DFT results

When InBi4Se7 [P-3m1] is calculated with GFN1-xTB (tight binding), the C44 is 18.27 GPa and the isotropic Poisson ratio (VRH) is 0.343.

We ran BEEF-vdW on InGaPSb [P3m1] and found that its C44 is 21.69 GPa, its isotropic Poisson ratio (VRH) is 0.258, its H_V (empirical estimate) is 4.183 GPa, its longitudinal sound speed in the polycrystalline material is 4.167 km s⁻¹, its S-wave velocity of the polycrystalline material is 2.380 km s⁻¹ and its Debye temperature (elastic) is 257.4 K.

We ran PET-OMat-S (machine-learned potential) on Re2Co2Pd2GaAl [P-4m2] and found that its C44 is 63.84 GPa, its isotropic Poisson ratio (VRH) is 0.387, its longitudinal sound speed in the polycrystalline material is 4.774 km s⁻¹, its S-wave velocity of the polycrystalline material is 2.050 km s⁻¹ and its Debye temperature (elastic) is 288.4 K.

We ran PET-OMat-S (machine-learned potential) on YRhC [P4_2/mmc] (on the lattice of YCoC) and found that its C44 is 41.40 GPa, its isotropic Poisson ratio (VRH) is 0.377, its longitudinal sound speed in the polycrystalline material is 6.101 km s⁻¹, its S-wave velocity of the polycrystalline material is 2.709 km s⁻¹ and its Debye temperature (elastic) is 368.1 K.

We ran SevenNet-0 (machine-learned potential) on Ca5Au4Cd [P4/mmm] and found that its C44 is 16.83 GPa, its isotropic Poisson ratio (VRH) is 0.339, its longitudinal sound speed in the polycrystalline material is 2.951 km s⁻¹, its S-wave velocity of the polycrystalline material is 1.456 km s⁻¹ and its Debye temperature (elastic) is 165.9 K.

We ran PET-MAD-S 1.6 (machine-learned potential) on W3NbAl2N2 [P3m1] and found that its C44 is 142.3 GPa, its isotropic Poisson ratio (VRH) is 0.261, its longitudinal sound speed in the polycrystalline material is 5.780 km s⁻¹, its S-wave velocity of the polycrystalline material is 3.286 km s⁻¹ and its Debye temperature (elastic) is 464.0 K.

When SnZnSe2 [P4/mmm] is calculated with PET-OMAD-S (machine-learned potential), the C44 is 18.18 GPa, the isotropic Poisson ratio (VRH) is 0.318, the longitudinal sound speed in the polycrystalline material is 3.894 km s⁻¹, the S-wave velocity of the polycrystalline material is 2.010 km s⁻¹ and the Debye temperature (elastic) is 237.9 K.

When PbMnCdF6 [P312] is calculated with PET-OMat-S (machine-learned potential), the C44 is 28.46 GPa, the isotropic Poisson ratio (VRH) is 0.346, the longitudinal sound speed in the polycrystalline material is 4.001 km s⁻¹, the S-wave velocity of the polycrystalline material is 1.943 km s⁻¹ and the Debye temperature (elastic) is 253.2 K.

When Ba2Al2P2O [I4/mmm] is calculated with MACE-MPA-0 (machine-learned potential), the C44 is 5.50 GPa, the isotropic Poisson ratio (VRH) is 0.369, the longitudinal sound speed in the polycrystalline material is 4.022 km s⁻¹, the S-wave velocity of the polycrystalline material is 1.832 km s⁻¹ and the Debye temperature (elastic) is 208.3 K.

We ran PET-MAD-S 1.6 (machine-learned potential) on Hf6GeAs2 [P-62m] (P-62m order with 42% unlike pairs) and found that its C44 is 80.23 GPa, its max. Γ phonon freq. (computed cell) is 272.3 cm⁻¹, its energy per atom referenced to the P-62m-ordered phase with 50% unlike pairs is 1.963 meV per atom, its isotropic Poisson ratio (VRH) is 0.291, its longitudinal sound speed in the polycrystalline material is 4.173 km s⁻¹ and its S-wave velocity of the polycrystalline material is 2.264 km s⁻¹.

When Sc2MnTiO6 [R3] is calculated with PET-OMat-S (machine-learned potential), the C44 is 64.66 GPa, the isotropic Poisson ratio (VRH) is 0.310, the longitudinal sound speed in the polycrystalline material is 7.742 km s⁻¹, the S-wave velocity of the polycrystalline material is 4.060 km s⁻¹ and the Debye temperature (elastic) is 597.1 K.

When SrCaPt6In4 [P6/mmm] is calculated with PET-MAD-S 1.6 (machine-learned potential), the C44 is 49.65 GPa, the isotropic Poisson ratio (VRH) is 0.303, the longitudinal sound speed in the polycrystalline material is 3.950 km s⁻¹, the S-wave velocity of the polycrystalline material is 2.098 km s⁻¹ and the Debye temperature (elastic) is 254.2 K.